Calculated properties

Compound	Space group	Case	Theory	Result
LiIrTe2	P-3m1	+4.5% shear strain between [11-20] and [1-100]	BEEF-vdW	lowest optical phonon at the zone centre (negative if imaginary) 133.9 cm⁻¹
D022 Ni3V	I4/mmm	-	SG4	lowest optical phonon at the zone centre (negative if imaginary) 216.6 cm⁻¹
MoPt2	Immm	under biaxial strain of +0.8% in the (100) plane	DFT (r2SCAN)	lowest optical phonon at the zone centre (negative if imaginary) 105.0 cm⁻¹
MoTa10W	C2/m	under biaxial strain of -0.75% in the (001) plane	EAM (force field)	lowest optical phonon at the zone centre (negative if imaginary) 71.36 cm⁻¹
BeS5Zn4	I-4m2	-	DFT (r2SCAN)	lowest optical phonon at the zone centre (negative if imaginary) 73.01 cm⁻¹; mean electronic relative permittivity 5.339; long-wavelength refractive index (mean over directions) 2.311; birefringence (extraordinary less ordinary index) 0.014
Cl6HgNa2Pb	R3	uniaxial [1-100] strain of +1.5%, laterally clamped	DFT (r2SCAN)	lowest optical phonon at the zone centre (negative if imaginary) 51.78 cm⁻¹; mean electronic relative permittivity 3.495; long-wavelength refractive index (mean over directions) 1.870
antimony telluride (Sb2Te3)	I41md	-	PET-OMat-S (machine-learned potential)	lowest optical phonon at the zone centre (negative if imaginary) -34.37 cm⁻¹
Cd4SSeTe2	Cm	-	hybrid DFT (HSE06)	lowest optical phonon at the zone centre (negative if imaginary) 33.65 cm⁻¹